Calculations on GaPb2CsF8 [P-1] with r2SCAN yield a volume of 16.9 Å³ per atom.

Calculations on orthorhombic Na2FePO4F with r2SCAN+U yield a volume of 11.8 Å³ per atom.

With r2SCAN, we obtain for GaAu6Sb2 [C2/m] a volume of 21.9 Å³ per atom.

Calculations on Sn6MgBa [P4/mmm] with r2SCAN yield a volume of 31.1 Å³ per atom.